Simulation summary

[DFT (PBEsol)] TiWO₄(100) (space group No. 51), 3.9 Å film: specific surface energy = 0.72 J/m²
[DFT (PBE)] ferrite (elemental iron), (001) surface plane, 21.2 Å film: specific surface energy = 2.52 J/m²; vs experiment: Fe (Im-3m): mean surface energy 1.95 J/m²
[MACE-MPA-0 (machine-learned potential)] ditantalum pentoxide(010) (space group No. 59), 6.5 Å film (remark: doubtful): specific surface energy = 0.70 J/m²
[PET-OMat-S (machine-learned potential)] Mo₂W(001) (space group No. 69), 6.7 Å film: specific surface energy = 2.83 J/m²
[DFT (PBEsol)] YMnAs2 (space group P4/nmm), (100) surface, 7.7 Å film (remark: doubtful: it includes the strain energy of another functional's geometry): specific surface energy = 1.38 J/m²
[PET-OMat-S (machine-learned potential)] Ni₂Fe₃(110) (space group No. 12), 3.8 Å film: specific surface energy = 2.47 J/m²
[r2SCAN meta-GGA] NbP (space group I41md), (110) surface, 8.2 Å film: specific surface energy = 2.26 J/m²
[DFT (PBEsol)] In2GaAs2Sb (space group Imm2), (010) surface, 19.6 Å film (remark: doubtful: it includes the strain energy of another functional's geometry): specific surface energy = 0.56 J/m²
[DFT (PBEsol)] Ni₂SbTe₂(11-20) (space group No. 194), 7.8 Å film (remark: doubtful: it includes the strain energy of another functional's geometry): specific surface energy = 0.96 J/m²
[DFT (PBEsol)] Ga₂RhRu(110) (space group No. 225), 6.3 Å film: specific surface energy = 1.92 J/m²
[vdW-DF] VTaP₂(100) (space group No. 44), 6.5 Å film (remark: doubtful: it includes the strain energy of another functional's geometry): specific surface energy = 2.49 J/m²
[DFT (PBE)] IrTiO₄(100) (space group No. 119), 3.9 Å film: specific surface energy = 0.53 J/m²
[DFT (PBE)] CsCl-type RuSi (space group Pm-3m), (110) surface, 4.2 Å film: specific surface energy = 1.78 J/m²
[DFT (PBE)] Re₂SiGe(100) (space group No. 4), 9.6 Å film (remark: doubtful: it includes the strain energy of another functional's geometry): specific surface energy = 1.80 J/m²
[PBE+D3(BJ)] HgCdSe₂(11-20) (space group No. 156), 4.4 Å film (remark: doubtful: it includes the strain energy of another functional's geometry): specific surface energy = 0.30 J/m²
[DFT (PBEsol)] lithium aluminum disulfide(11-20) (space group No. 160), 5.6 Å film: specific surface energy = 0.46 J/m²
[DFT (PBE)] cadmium(II) telluride(110), 9.3 Å film: specific surface energy = 0.20 J/m²
[DFT (PBE)] Zr₂MgO₅(001) (space group No. 63), 10.4 Å film (remark: doubtful: it includes the strain energy of another functional's geometry): specific surface energy = 1.44 J/m²
[DFT (PBEsol)] In (space group I4/mmm), (001) surface, 4.3 Å film: specific surface energy = 0.59 J/m²; vs experiment: In (I4/mmm): mean surface energy 0.6 J/m²
[DFT (PBEsol)] zinc tin trioxide(001) (space group No. 12), 15.1 Å film: specific surface energy = 0.92 J/m²
[DFT (PBEsol)] SrBaH4 (space group P4/mmm), (101) surface, 10.6 Å film (remark: doubtful: it includes the strain energy of another functional's geometry): specific surface energy = 0.31 J/m²
[DFT-LDA] TiNbO4 (space group P-421m), (100) surface, 9.4 Å film: specific surface energy = 1.10 J/m²
[DFT (PBEsol)] Sn₃SSeTe(11-20) (space group No. 156), 8.5 Å film: specific surface energy = 0.31 J/m²
[DFT-LDA] Al₂Ga₂SbAs₃(11-20) (space group No. 160), 10.4 Å film (remark: doubtful: it includes the strain energy of another functional's geometry): specific surface energy = 0.76 J/m²
[DFT (PBEsol)] PdCo(10-10) (space group No. 194), 9.2 Å film: specific surface energy = 1.83 J/m²
[DFT (PBEsol)] Al3InP2Sb2 (space group Cm), (010) surface, 8.4 Å film (remark: doubtful: it includes the strain energy of another functional's geometry): specific surface energy = 0.69 J/m²
[DFT (PBEsol)] SnSi₃CGe₃(010) (space group No. 8), 5.8 Å film: specific surface energy = 1.09 J/m²
[DFT (PBE)] InSc₂N₃(001) (space group No. 71), 9.7 Å film: specific surface energy = 2.45 J/m²
[DFT-LDA] sudburyite (palladium monoantimonide) (space group No. 194), (10-10) surface plane, 7.0 Å film: specific surface energy = 0.98 J/m²
[DFT (PBE)] NiAs-type manganese monoantimonide(11-20), 6.1 Å film: specific surface energy = 0.97 J/m²
[PET-OMat-S (machine-learned potential)] TiCuAl3 (space group P3m1), (11-20) surface, 4.2 Å film: specific surface energy = 1.22 J/m²
[AM05] Al₂InSb₃(11-20) (space group No. 156), 9.0 Å film (remark: doubtful: it includes the strain energy of another functional's geometry): specific surface energy = 0.49 J/m²